compound  symmetry  system  functional  remark  result  observed
sillenite-type Bi12GeO20  -  electrons  HSE06 with spin–orbit coupling  -  thermoelectric power at 900 K and a carrier density of 1e+18 cm⁻³ -678 uV/K; thermoelectric power at 900 K and a carrier density of 1e+19 cm⁻³ -480 uV/K; thermoelectric power at 900 K and a carrier density of 1e+20 cm⁻³ -284 uV/K; thermoelectric power at 900 K and a carrier density of 1e+21 cm⁻³ -104 uV/K  -
ScAgP2Se6  P-31c  -  r2SCAN+rVV10  -  rms atomic displacement of silver per Cartesian direction at 0 K 0.069 angstrom; rms atomic displacement of scandium per Cartesian direction at 0 K 0.050 angstrom; rms atomic displacement of phosphorus per Cartesian direction at 0 K 0.047 angstrom; rms atomic displacement of selenium per Cartesian direction at 0 K 0.046 angstrom  -
ZnHfN2  I41/amd  -  r2SCAN  has imaginary modes  phonon ω_min (imaginary modes negative) -103 cm-1; maximum phonon frequency 762 cm-1; frequency of the highest longitudinal optical (LO) mode at the Γ point 698 cm-1  -
pseudobrookite magnesium dititanate  -  -  r2SCAN  -  maximum polar-mode LO frequency ωLO 904 cm-1  -
Ba6SrZr(BO3)6  R-3  electrons  HSE06 with spin–orbit coupling  The electrons are so heavy that they may hop rather than move in bands, which the calculation assumes  thermoelectric power at 600 K and a carrier density of 1e+18 cm⁻³ -800 uV/K; thermoelectric power at 600 K and a carrier density of 1e+19 cm⁻³ -602 uV/K; thermoelectric power at 600 K and a carrier density of 1e+20 cm⁻³ -403 uV/K; thermoelectric power at 600 K and a carrier density of 1e+21 cm⁻³ -203 uV/K  -
Ni3Se4O10Cl2  C2/m  -  r2SCAN+U  without LO-TO splitting  highest phonon wavenumber at q = 0 (without LO–TO splitting) 868 cm-1  -
tin niobium sulfide SnNb3S6  P6_322  -  HSE06 with spin–orbit coupling  -  Seebeck coefficient S of the undoped material at room temperature 12 uV/K; Seebeck coefficient S of the undoped material at 600 K 23 uV/K; Seebeck coefficient S of the undoped material at 900 K 33 uV/K  -
bismuth aluminum oxide Bi3Al5O12  Ia-3d  -  r2SCAN  -  F_vib(50 K) 72 meV atom⁻¹; F_vib(100 K) 71 meV atom⁻¹; F_vib(200 K) 62 meV atom⁻¹; F_vib(298 K) 47 meV atom⁻¹; F_vib(600 K) -35 meV atom⁻¹; F_vib(1000 K) -198 meV atom⁻¹  -
Sc3AsTe3  P21/m  holes  r2SCAN with spin–orbit coupling  The undoped crystal's own electrons and holes change the coefficient by 10 μV/K or more up to 10²⁰ per cm³ at 300 K, up to 10²¹ at 600 K and up to 10²¹ at 900 K, and the second set's often at heavier doping and lower temperature too. Those values, of which some even have their sign reversed, hang on the overlap, and on giving electrons and holes the same relaxation time. r2SCAN can close a real gap  max. power factor/τ (T = 300 K) 1.1 ×10¹⁰ W/(m K² s); max. power factor/τ (T = 600 K) 1.3 ×10¹⁰ W/(m K² s); max. power factor/τ (T = 900 K) 0.94 ×10¹⁰ W/(m K² s)  -
magnesium zinc oxide Mg3ZnO4  P4/mmm  -  r2SCAN  -  position of the strongest infrared absorption band 345 cm-1; highest infrared intensity among the vibrational modes 2039 km/mol; total infrared absorption intensity 4899 km/mol; maximum polar-mode LO frequency ωLO 694 cm-1  -
terbium arsenate  I4_1/amd  at 300 K  r2SCAN  -  median phonon MFP for thermal transport 49 nm; median velocity of the phonons responsible for heat conduction 3.1 km/s; thermal-conductivity-weighted median phonon lifetime 16 ps  -
calcium nickel germanide CaNiGe  P4/nmm  -  r2SCAN  -  electron–phonon coupling constant λ 0.51; Σλ_ν/λ for the three lowest phonon branches (ν = 1–3) 44 %; superconducting transition temperature 1.1 K; Tc^aniso 1.3 K; Tc^McMillan 1.2 K; Allen–Dynes Tc 1.3 K  -
double perovskite RuHoSr2O6  -  at 300 K  r2SCAN  -  median phonon MFP for thermal transport 22 nm; median velocity of the phonons responsible for heat conduction 2.8 km/s; thermal-conductivity-weighted median phonon lifetime 8.4 ps  -
tritin octafluoride  P2_1/c  holes  r2SCAN with spin–orbit coupling  -  thermoelectric power at room temperature and a carrier density of 1e+18 cm⁻³ 688 uV/K; thermoelectric power at room temperature and a carrier density of 1e+19 cm⁻³ 490 uV/K; thermoelectric power at room temperature and a carrier density of 1e+20 cm⁻³ 294 uV/K; thermoelectric power at room temperature and a carrier density of 1e+21 cm⁻³ 110 uV/K  -
gold(I) fluoride  P2_1/m  -  HSE06  -  electronic contribution to the dielectric constant 12.3; refractive index 3.50; Δn 2.778; sub-bandgap reflectance 0.309; electronic polarizability volume 5.51 Å³ per formula unit  -
As2Te2O9  Cc  -  r2SCAN  signs depend on the cell's orientation  e31 component of the piezoelectric stress tensor -0.01 C/m²; e32 component of the piezoelectric stress tensor -0.28 C/m²; e33 component of the piezoelectric stress tensor 0.37 C/m²; e35 component of the piezoelectric stress tensor -0.17 C/m²  -
calcium aluminum selenide CaAl2Se4  Cccm  -  r2SCAN+rVV10  without LO-TO splitting  highest phonon wavenumber at q = 0 (without LO–TO splitting) 439 cm-1  -
Tl2HgSnTe4  I-42m  -  r2SCAN with spin–orbit coupling  The undoped crystal's own electrons and holes change the coefficient by 10 μV/K or more up to 10¹⁸ per cm³ at 300 K, up to 10¹⁹ at 600 K and up to 10²⁰ at 900 K, and the second set's often at heavier doping and lower temperature too. Those values, of which some even have their sign reversed, hang on the gap, and on giving electrons and holes the same relaxation time. r2SCAN usually makes a gap too narrow. HSE06 gives these bands a gap of 0.38 eV  undoped electrical conductivity over relaxation time along the a axis at room temperature 0.062 ×10¹⁸ per Ω m s; undoped electrical conductivity over relaxation time along the a axis at 600 K 0.84 ×10¹⁸ per Ω m s; undoped electrical conductivity over relaxation time along the a axis at 900 K 2.5 ×10¹⁸ per Ω m s; undoped electrical conductivity over relaxation time along the c axis at room temperature 0.062 ×10¹⁸ per Ω m s; undoped electrical conductivity over relaxation time along the c axis at 600 K 0.89 ×10¹⁸ per Ω m s; undoped electrical conductivity over relaxation time along the c axis at 900 K 2.8 ×10¹⁸ per Ω m s  -
γ-Zn3(PO4)2  P21/c  -  r2SCAN  -  enthalpy of formation -2.13 eV/atom  Zn3(PO4)2 (phase not stated): formation enthalpy -2892 kJ/mol, or -2.306 eV/atom (298 K)
Zn4Se3S  P-43m  -  r2SCAN  -  maximum phonon frequency 308 cm-1; frequency of the highest longitudinal optical (LO) mode at the Γ point 305 cm-1; ⟨ωph⟩ 168 cm-1; Debye characteristic temperature from the first moment of the phonon spectrum 322 K; maximum phonon gap 41 cm-1; zero-point energy 31.2 meV atom⁻¹  -
calcium zinc nitride Ca2ZnN2  I4/mmm  -  r2SCAN  -  percent change in lattice parameter a per 1% change in volume 0.39; Δc/c (%) per 1% ΔV/V 0.21  -
Ga3AsS3  Cm  electrons  HSE06 with spin–orbit coupling  -  max. power factor/τ (T = 300 K) 3.9 ×10¹⁰ W/(m K² s); max. power factor/τ (T = 600 K) 15 ×10¹⁰ W/(m K² s); max. power factor/τ (T = 900 K) 35 ×10¹⁰ W/(m K² s)  -
Ga2Te2Se  Cc  -  r2SCAN+rVV10  without LO-TO splitting  highest phonon wavenumber at q = 0 (without LO–TO splitting) 244 cm-1  -
lanthanum phosphate  Cmcm  at 600 K  r2SCAN  -  median phonon MFP for thermal transport 12 nm; median velocity of the phonons responsible for heat conduction 3.2 km/s; thermal-conductivity-weighted median phonon lifetime 3.2 ps  -